Relaxed structures from a DFT study of the reaction Co(CO)3(NO)* → Co(CO)3* + NO* on Si-terminated CoSi2(111) precovered with 8.1 H per nm²

They can include metastable forms and reference structures, such as a clean host or a free molecule. Learned potentials proposed many of the starting structures, and made any amorphous part.

A slab (Co36H9Si72), relaxed in rev-vdW-DF2 with the first 54 atoms held:
117
Lattice="11.3475 0 0 -5.6737 9.8272 0 0 0 30" pbc="T T F"
Si 0 2.184 6
Si 3.783 2.184 6
Si 7.565 2.184 6
Si -1.891 5.46 6
Si 1.891 5.46 6
Si 5.674 5.46 6
Si -3.782 8.735 6
Si 0 8.735 6
Si 3.783 8.735 6
Co 1.891 1.092 6.772
Co 5.674 1.092 6.772
Co 9.456 1.092 6.772
Co 0 4.368 6.772
Co 3.783 4.368 6.772
Co 7.565 4.368 6.772
Co -1.891 7.643 6.772
Co 1.891 7.643 6.772
Co 5.674 7.643 6.772
Si 0 0 7.544
Si 3.783 0 7.544
Si 7.565 0 7.544
Si -1.891 3.276 7.544
Si 1.891 3.276 7.544
Si 5.674 3.276 7.544
Si -3.783 6.552 7.544
Si 0 6.552 7.544
Si 3.783 6.552 7.544
Si 1.891 1.092 9.088
Si 5.674 1.092 9.088
Si 9.456 1.092 9.088
Si 0 4.368 9.088
Si 3.783 4.368 9.088
Si 7.565 4.368 9.088
Si -1.891 7.643 9.088
Si 1.891 7.643 9.088
Si 5.674 7.643 9.088
Co 0 0 9.861
Co 3.783 0 9.861
Co 7.565 0 9.861
Co -1.891 3.276 9.861
Co 1.891 3.276 9.861
Co 5.674 3.276 9.861
Co -3.783 6.552 9.861
Co 0 6.552 9.861
Co 3.783 6.552 9.861
Si 0 2.184 10.633
Si 3.783 2.184 10.633
Si 7.565 2.184 10.633
Si -1.891 5.46 10.633
Si 1.891 5.46 10.633
Si 5.674 5.46 10.633
Si -3.782 8.735 10.633
Si 0 8.735 10.633
Si 3.783 8.735 10.633
Si 3.775 0.004 12.167
Si 7.554 0 12.174
Si 11.341 0.006 12.177
Si 1.882 3.281 12.178
Si 5.659 3.279 12.18
Si 9.449 3.281 12.171
Si 0.002 6.561 12.164
Si 3.766 6.561 12.166
Si 7.557 6.56 12.177
Co -1.88 5.481 12.938
Co 5.657 5.47 12.947
Co -0.006 2.19 12.968
Co 3.768 2.189 12.965
Co 7.549 2.178 12.952
Co 1.876 5.466 12.959
Co -3.791 8.741 12.964
Co -0.001 8.729 12.957
Co 3.774 8.746 12.961
Si 1.884 1.099 13.736
Si 5.656 1.094 13.706
Si 9.439 1.104 13.722
Si -0.013 4.377 13.72
Si 3.772 4.377 13.711
Si 7.561 4.378 13.654
Si 1.887 7.647 13.724
Si 5.661 7.646 13.718
Si -1.899 7.656 13.718
Si -0.019 2.211 15.232
Si 3.789 2.239 15.244
Si 7.484 2.188 15.239
Si 5.68 5.442 15.235
Si -1.907 5.509 15.206
Si 1.855 5.466 15.227
Si -3.823 8.724 15.227
Si 0.003 8.715 15.22
Si 3.764 8.779 15.224
Co 7.583 4.372 15.938
Co 1.862 1.096 16.146
Co 5.633 1.061 16.068
Co 9.439 1.106 16.125
Co -0.014 4.384 16.14
Co 3.746 4.39 16.08
Co 5.633 7.638 16.115
Co -1.917 7.662 16.136
Co 1.874 7.651 16.154
Si 3.761 0.011 16.603
Si 7.542 0.015 16.605
Si 11.319 0.003 16.619
Si 1.876 3.286 16.611
Si 9.377 3.318 16.627
Si 3.782 6.544 16.605
Si 7.54 6.482 16.631
Si -0.028 6.562 16.638
Si 5.707 3.295 16.787
H 5.013 0.743 17.514
H 9.428 1.867 17.536
H -0.725 4.027 17.539
H 3.757 5.092 17.525
H 5.59 8.369 17.549
H 2.531 0.733 17.553
H 2.562 7.235 17.557
H -1.905 8.434 17.552
H 5.723 3.278 18.293
